First-principles data

crystal & symmetry & functional & color coordinate L* & a* (CIELAB colour) & CIELAB b* & CIELAB chroma C* \\
\hline
Zr4InN2 & Cmcm, #63 & r²SCAN & 75 & 1 & 2 & 2 \\
HfZr2NiRh2Al3 & Amm2, #38 & r²SCAN & 81 & -4 & 4 & 6 \\